Computed values

## LiBe₂InTe₄ (space group Pc, no. 7), sodium replacing beryllium
r²SCAN, against HSE06's band edges results
deepest defect level measured from the nearest band edge: 0.28 eV
acceptor ionization energy: 0.28 eV

## TlYTeSe (space group P2₁/m, no. 11), hydrogen interstitial
r²SCAN+rVV10, against HSE06's band edges results
deepest defect level measured from the nearest band edge: 0.40 eV
donor level below the CBM: 1.33 eV
acceptor ionization energy: 0.40 eV
formation energy of H_i⁺ at the VBM: 1.47 eV

## In₆Al₆SbAs₁₁ (space group P1, no. 1), hydrogen interstitial
r²SCAN+rVV10, against HSE06's band edges results
deepest defect level measured from the nearest band edge: 0.65 eV
donor level below the CBM: 0.65 eV
acceptor ionization energy: 0.81 eV
formation energy of H_i⁺ at the VBM: 1.06 eV

## SrPb₂NdGaTi₃O₁₂ (space group P1, no. 1), aluminum replacing titanium
r²SCAN, against HSE06's band edges results
remark: 4f levels left out
deepest defect level measured from the nearest band edge: 0.55 eV
dopant acceptor ionisation energy from the valence-band edge: 0.55 eV

## Be4PoSe3 (space group Pm), interstitial H
r²SCAN+rVV10, against HSE06's band edges results
deepest defect level measured from the nearest band edge: 0.17 eV
donor level below the CBM: 1.74 eV
acceptor ionization energy: 0.17 eV
formation energy of H_i⁺ at the VBM: 2.01 eV

## CdZnTe₂ (space group P-4m2, no. 115), antimony replacing tellurium
r²SCAN+rVV10, against HSE06's band edges results
deepest defect level measured from the nearest band edge: 0.60 eV
dopant acceptor ionisation energy from the valence-band edge: 0.60 eV

## TlDy₄In₃Se₈ (space group P-6m2, no. 187), hydrogen interstitial
a hydrogen-like model (on r²SCAN+rVV10's band mass) results
remark: a hydrogen-like estimate; 4f levels left out
deepest defect level measured from the nearest band edge: 0.01 eV
acceptor ionization energy: 0.01 eV

## TeSe₃O (space group P1, no. 1), nitrogen replacing oxygen
r²SCAN+rVV10, against HSE06's band edges results
deepest defect level measured from the nearest band edge: 0.18 eV
acceptor ionization energy: 0.18 eV
classical carrier capture barrier ΔE_b: 0.61 eV
photon energy at the acceptor emission maximum: 1.13 eV

## Cu2Zn5BeAl2Se4S6 (space group C2), As on Se's site
r²SCAN, against HSE06's band edges results
deepest defect level measured from the nearest band edge: 0.43 eV
acceptor ionization energy: 0.43 eV
classical carrier capture barrier ΔE_b: 4.49 eV
photon energy at the acceptor emission maximum: 2.19 eV

## InAl₇Sb₈ (space group C2, no. 5), hydrogen interstitial
r²SCAN+rVV10, against HSE06's band edges results
deepest defect level measured from the nearest band edge: 0.57 eV
donor level below the CBM: 1.18 eV
acceptor ionization energy: 0.57 eV
formation energy of H_i⁺ at the VBM: 1.36 eV

## In₂Ga₇AlAs₁₀ (space group P1, no. 1), hydrogen interstitial
r²SCAN+rVV10, against HSE06's band edges results
deepest defect level measured from the nearest band edge: 0.62 eV
donor level below the CBM: 0.62 eV
acceptor ionization energy: 0.72 eV
formation energy of H_i⁺ at the VBM: 1.34 eV

## Mg₂SeS (space group R-3m, no. 166), lithium replacing magnesium
r²SCAN, against HSE06's band edges results
deepest defect level measured from the nearest band edge: 0.24 eV
dopant acceptor ionisation energy from the valence-band edge: 0.24 eV

## Hg₂GeSiAs₄ (space group I-4, no. 82), hydrogen interstitial
a hydrogen-like model (on r²SCAN+rVV10's band mass) results
remark: a hydrogen-like estimate
deepest defect level measured from the nearest band edge: 0.00 eV
donor level below the CBM: 0.00 eV

## CdSiTe₃ (space group P4₂/mnm, no. 136), vacancy on the cadmium sublattice
r²SCAN+rVV10, against HSE06's band edges results
deepest defect level measured from the nearest band edge: 0.75 eV

## Cu₁₅TaNb₄S₂₀ (space group P-42m, no. 111), zirconium replacing niobium
r²SCAN, against HSE06's band edges results
deepest defect level measured from the nearest band edge: 0.18 eV
acceptor ionization energy: 0.18 eV
classical carrier capture barrier ΔE_b: 106.21 eV
photon energy at the acceptor emission maximum: 2.45 eV

## In₂AlAs₃ (space group Cc, no. 9), hydrogen interstitial
r²SCAN+rVV10, against HSE06's band edges results
deepest defect level measured from the nearest band edge: 0.45 eV
donor level below the CBM: 0.45 eV
acceptor ionization energy: 0.78 eV
formation energy of H_i⁺ at the VBM: 1.15 eV

## Cu₄Ga₃AlTe₈ (space group C2, no. 5), hydrogen interstitial
r²SCAN+rVV10, against HSE06's band edges results
deepest defect level measured from the nearest band edge: 0.49 eV
donor level below the CBM: 0.98 eV
acceptor ionization energy: 0.49 eV
formation energy of H_i⁺ at the VBM: 1.51 eV

## Mg₃TeSe₂ (space group Cc, no. 9), lithium replacing magnesium
r²SCAN+rVV10, against HSE06's band edges results
deepest defect level measured from the nearest band edge: 1.10 eV
dopant acceptor ionisation energy from the valence-band edge: 1.10 eV

## CuMg₃AlTe₅ (space group C222, no. 21), nickel replacing copper
r²SCAN+rVV10, against HSE06's band edges results
deepest defect level measured from the nearest band edge: 0.68 eV
donor level below the CBM: 1.79 eV
acceptor ionization energy: 1.91 eV
classical carrier capture barrier ΔE_b: 4.14 eV
photon energy at the acceptor emission maximum: 1.63 eV

## Sb₃AsS₆ (space group Pmc2₁, no. 26), hydrogen interstitial
r²SCAN+rVV10, against HSE06's band edges results
deepest defect level measured from the nearest band edge: 0.37 eV
donor level below the CBM: 0.37 eV
acceptor ionization energy: 1.07 eV
formation energy of H_i⁺ at the VBM: -0.37 eV

## In₃GaO₆ (space group R-3, no. 148), gold interstitial
r²SCAN, against HSE06's band edges results
deepest defect level measured from the nearest band edge: 1.03 eV

## weberite-type La3TaO7 (space group Cmcm), Ca on La's site
r²SCAN, against HSE06's band edges results
deepest defect level measured from the nearest band edge: 0.96 eV
acceptor ionization energy: 0.96 eV

## KTlAl₂As₄S₁₀ (space group P1, no. 1), germanium replacing arsenic
r²SCAN, against HSE06's band edges results
deepest defect level measured from the nearest band edge: 1.18 eV
acceptor ionization energy: 1.18 eV

## Ag2CdSnSeS3 (space group Cm), interstitial H
a hydrogen-like model (on r²SCAN+rVV10's band mass) results
remark: a hydrogen-like estimate
deepest defect level measured from the nearest band edge: 0.02 eV
donor level below the CBM: 0.02 eV

## Zn₄Te₃Se (space group P-43m, no. 215), lithium replacing zinc
a hydrogen-like model (on r²SCAN+rVV10's band mass) results
remark: a hydrogen-like estimate
deepest defect level measured from the nearest band edge: 0.08 eV
acceptor ionization energy: 0.08 eV

## Ga₄GeSb₂Se (space group I-42m, no. 121), zinc replacing gallium
r²SCAN+rVV10, against HSE06's band edges results
deepest defect level measured from the nearest band edge: 0.07 eV
zinc acceptor ionization energy: 0.07 eV

## SbAs₃Se₆ (space group P2₁/m, no. 11), hydrogen interstitial
r²SCAN+rVV10, against HSE06's band edges results
deepest defect level measured from the nearest band edge: 0.38 eV
donor level below the CBM: 0.38 eV
acceptor ionization energy: 0.56 eV
formation energy of H_i⁺ at the VBM: 0.66 eV

## CuAlI4 (space group I222), interstitial H
r²SCAN+rVV10, against HSE06's band edges results
remark: relaxed again to a b axis 13% shorter than its try's
deepest defect level measured from the nearest band edge: 1.63 eV
donor level below the CBM: 2.42 eV
acceptor ionization energy: 1.63 eV
formation energy of H_i⁺ at the VBM: 0.94 eV

## CuAu-I-type Ga₂SbAs, hydrogen interstitial
r²SCAN+rVV10, against HSE06's band edges results
deepest defect level measured from the nearest band edge: 0.17 eV
donor level below the CBM: 0.17 eV
acceptor ionization energy: 0.49 eV
formation energy of H_i⁺ at the VBM: 1.53 eV

## orthorhombic antiperovskite Ba₃GeO, silver replacing barium
a hydrogen-like model (on r²SCAN+rVV10's band mass) results
remark: a hydrogen-like estimate
deepest defect level measured from the nearest band edge: 0.01 eV
silver acceptor ionization energy: 0.01 eV

## Pd₂S₃ (space group Pmmn, no. 59), hydrogen interstitial
r²SCAN+rVV10, against HSE06's band edges results
deepest defect level measured from the nearest band edge: 0.34 eV
donor level below the CBM: 0.34 eV
acceptor ionization energy: 0.74 eV
formation energy of H_i⁺ at the VBM: 1.00 eV

## Al5As3S3 (space group Pc), Ge on As's site
r²SCAN+rVV10, against HSE06's band edges results
deepest defect level measured from the nearest band edge: 0.68 eV
donor level below the CBM: 2.47 eV
acceptor ionization energy: 0.68 eV
classical carrier capture barrier ΔE_b: 2.47 eV
photon energy at the acceptor emission maximum: 1.56 eV